MoO2F2* + B* → MoO2F* + BF* step on the (110) surface of Mo; RPBE//rev-vdW-DF2 (remark: this method puts whole depositions too far uphill); ΔEr (each adsorbed species calculated separately): -0.71 eV